In3Tl2NaBr6 (#12) by r²SCAN+rVV10 => distance to the next valence band 0.07 eV
ZnRhHfMg (#216) by r²SCAN => bulk modulus 130 GPa